Simulation summary

orthorhombic GaAl<sub>2</sub>P<sub>3</sub> in Immm, No. 71 / PBEsol (remark: without LO-TO splitting) / top zone-centre optical mode 311 cm-1
MgLu2SiO6 in I4/m / PBEsol (remark: without LO-TO splitting) / top zone-centre optical mode 811 cm-1
BeMg3S2SeTe in Cm, -1.6% [010] uniaxial strain / PBEsol (remark: without LO-TO splitting) / top zone-centre optical mode 499 cm-1
trigonal SrZn<sub>2</sub>Bi<sub>2</sub> in P-3m1, No. 164 / PBEsol (remark: without LO-TO splitting) / top zone-centre optical mode 146 cm-1